r²SCAN predicts that InBPSb [R3m] has an enthalpy of formation of 0.0 eV/atom. GGA-PBE gives Ga6Se7 [P21/m] (remark: doubtful: it includes the strain energy of another functional's geometry) an enthalpy of formation of -0.4 eV/atom. MACE-MPA-0 (machine-learned potential) predicts that Mn2FeNi [P4/mmm] has an enthalpy of formation of 0.0 eV/atom. r²SCAN predicts that Ge₂SnSiN₄ [I4̄] (remark: doubtful) has an enthalpy of formation of 0.3 eV/atom. GGA-PBEsol gives Pb₃Hg₂Te₅ [C2/m] an enthalpy of formation of -0.2 eV/atom. PET-MAD-S 1.6 (machine-learned potential) gives Ga₃Te₄ [Fd3̄m] an enthalpy of formation of -0.2 eV/atom. rSCAN predicts that HfPtSi₂ [Pmma] (remark: doubtful: it includes the strain energy of another functional's geometry) has an enthalpy of formation of -0.6 eV/atom. MACE-MPA-0 (machine-learned potential) gives Co₂GeSi [P2₁] an enthalpy of formation of -0.4 eV/atom. optB88-vdW gives HfTiNbN₃ [P3m1] an enthalpy of formation of -1.8 eV/atom. SevenNet-0 (machine-learned potential) gives MgAuGa [P6̄2m] an enthalpy of formation of -0.3 eV/atom. r²SCAN gives HfZrN₂ [P4/mmm] an enthalpy of formation of -2.0 eV/atom. PET-OMat-S+D3(BJ) (machine-learned potential) gives Be₂PI [P3m1] an enthalpy of formation of -0.2 eV/atom. MACE-MPA-0 (machine-learned potential) gives Pb2ZnSSe2 [I-4m2] an enthalpy of formation of -0.4 eV/atom. GGA-PBEsol predicts that gamma′-Fe₃NiN has an enthalpy of formation of -0.1 eV/atom. LDA predicts that SrHfO3 [P4/mbm] (remark: doubtful: it includes the strain energy of another functional's geometry) has an enthalpy of formation of -3.7 eV/atom. In experiments on SrHfO3 (monoclinic), the formation enthalpy is -1783.6 kJ/mol, or -3.6972 eV/atom (298 K). GGA-PBE gives RuIr2Ni3Si3 [Amm2] (remark: doubtful: it includes the strain energy of another functional's geometry) an enthalpy of formation of -0.5 eV/atom. GGA-PBE gives Pd₃Ni₄ [R3̄m] (ferromagnetic) (remark: doubtful: it includes the strain energy of another functional's geometry) an enthalpy of formation of 0.1 eV/atom. GGA-PBEsol gives Nb₅V₂C₃N₄ [Imm2] an enthalpy of formation of -0.9 eV/atom. GGA-PBE predicts that Nb₄BCTe₂ [P3̄m1] has an enthalpy of formation of -0.5 eV/atom. r²SCAN predicts that HfGe₃O₈ [Amm2] (remark: doubtful: it includes the strain energy of another functional's geometry) has an enthalpy of formation of -2.1 eV/atom. PET-OMat-S (machine-learned potential) gives GeSc₂S₄ [I4̄m2] an enthalpy of formation of -1.3 eV/atom. LAK predicts that KAsCO [R3m] (remark: doubtful: it includes the strain energy of another functional's geometry) has an enthalpy of formation of -0.6 eV/atom. PBE+D3(BJ) gives AlTiO₃ [P3m1] an enthalpy of formation of -2.8 eV/atom. GGA-PBE gives ZrTi4N5 [R-3m] an enthalpy of formation of -1.7 eV/atom. LDA predicts that La₂GeBr₂ [R3̄m] (remark: doubtful: it includes the strain energy of another functional's geometry) has an enthalpy of formation of -1.7 eV/atom. PBE+U predicts that GdPdAl₃ [Cmmm] has an enthalpy of formation of -0.5 eV/atom. MACE-MPA-0 (machine-learned potential) gives CsNdNi₄As₄ [C2/m] an enthalpy of formation of -0.5 eV/atom. SevenNet-0+D3(BJ) (machine-learned potential) gives Sb₂S₃ (antimony trisulfide) [R3̄m] an enthalpy of formation of -0.4 eV/atom. Experimentally, Sb2S3 (Pnma) has a formation enthalpy of -0.31 eV/atom (291 K). PET-MAD-S 1.6 (machine-learned potential) gives As₄Sb₂STe₈ [C2/m] (remark: doubtful: it includes the strain energy of another functional's geometry) an enthalpy of formation of 0.0 eV/atom. GGA-PBEsol gives NiMnV2O7 [C2] an enthalpy of formation of -1.9 eV/atom. GGA-PBEsol predicts that SrCaRuTaO6 [F-43m] has an enthalpy of formation of -2.5 eV/atom. LDA predicts that IrPd₃Si₄ [Pm] has an enthalpy of formation of -0.7 eV/atom.